| compound | space group | case | theory | average volume per atom [Å³/atom] |
|---|---|---|---|---|
| In3GaSbAs3 | Pmm2 | +2% biaxial strain in the (001) plane | r²SCAN | 29.2 |